We ran r2SCAN on Rb2AuI3Br2 [P-1] and found that its heat of formation is -1.14 eV per atom.
When Sc3Pd2Hg [P4/mmm] is calculated with r2SCAN, the heat of formation is -0.79 eV per atom.
We ran BEEF-vdW on Co2Cu2NiAg [Amm2] (remark: doubtful: it includes the strain energy of another functional's geometry) and found that its heat of formation is 0.31 eV per atom.
When Pt5SSe8Te [P3m1] is calculated with rSCAN (remark: doubtful: it includes the strain energy of another functional's geometry), the heat of formation is -0.41 eV per atom.
When Ca2MgO3 [Immm] is calculated with LDA, the heat of formation is -3.05 eV per atom.
When NbSn3Se7Te [P3m1] is calculated with PET-MAD-S 1.6 (machine-learned potential) (remark: doubtful: it includes the strain energy of another functional's geometry), the heat of formation is -0.29 eV per atom.
When Zr6SnBi2 [P-62m] is calculated with mBEEF, the heat of formation is -0.49 eV per atom.
We ran mBEEF on TaPd2Cu [P4/mmm] and found that its heat of formation is -0.30 eV per atom.
When Pd4AgAu2 [C2/c] is calculated with LDA (remark: doubtful: it includes the strain energy of another functional's geometry), the heat of formation is -0.03 eV per atom.
When LiLuNiSi [F-43m] is calculated with SCAN, the heat of formation is -0.58 eV per atom.
When MgZrO3 [R-3] is calculated with rMS-RPBEl (remark: doubtful: it includes the strain energy of another functional's geometry), the heat of formation is -2.98 eV per atom.
When Cs4RbKAs2 [P-62m] is calculated with PET-OMat-S (machine-learned potential), the heat of formation is -0.28 eV per atom.
When Mg3HfAu4 [P4/mmm] is calculated with HSE06, the heat of formation is -0.55 eV per atom.
We ran PBEsol on Ga7AlAs2Sb6 [Pm] and found that its heat of formation is -0.15 eV per atom.
When Sc3BiO [Pm-3m] is calculated with r2SCAN, the heat of formation is -1.45 eV per atom.
We ran TPSS on IrNiGe2Si2 [R-3m] (remark: doubtful: it includes the strain energy of another functional's geometry) and found that its heat of formation is -0.23 eV per atom.
When ZrMnRh2 [P4/mmm] is calculated with revTPSS (remark: doubtful: it includes the strain energy of another functional's geometry), the heat of formation is -0.61 eV per atom.
When HgCd3S2Se2 [R3m] is calculated with PBEsol, the heat of formation is -0.49 eV per atom.
We ran PBEsol on SrCaPb2Te4 [Imma] and found that its heat of formation is -1.00 eV per atom.
We ran PBEsol on NbPt2 [Fd-3m] and found that its heat of formation is -0.30 eV per atom.
We ran MS2 on Ca4HgPb2 [R-3m] (remark: doubtful: it includes the strain energy of another functional's geometry) and found that its heat of formation is -0.56 eV per atom.
We ran MACE-MPA-0 (machine-learned potential) on SnSiC2 [R3m] (remark: doubtful: it includes the strain energy of another functional's geometry) and found that its heat of formation is 0.76 eV per atom.
When LaClAt2 [R3m] is calculated with r²SCAN+rVV10, the heat of formation is -2.05 eV per atom.
When ZrCo2P2 [I4/mmm] is calculated with HSE06 (remark: doubtful: it includes the strain energy of another functional's geometry), the heat of formation is -0.91 eV per atom.
When NiMoF6 [R-3] is calculated with HSE06, the heat of formation is -2.57 eV per atom.
We ran BEEF-vdW on Pt5Ni3 [R-3m] and found that its heat of formation is -0.05 eV per atom.
We ran LDA on KNbS3 [Amm2] and found that its heat of formation is -1.13 eV per atom.
We ran r2SCAN on Ti3NbMn4 [C2/m] and found that its heat of formation is -0.06 eV per atom.
When ScTe2 [Immm] is calculated with HSE06 (remark: doubtful: it includes the strain energy of another functional's geometry), the heat of formation is -1.14 eV per atom.
We ran PBEsol on Co3NiAl6 [Amm2] and found that its heat of formation is -0.49 eV per atom.
We ran PBEsol on HfNi4Au [F-43m] and found that its heat of formation is -0.47 eV per atom.
When Mn4PdNi [Amm2] is calculated with r2SCAN, the heat of formation is 0.42 eV per atom.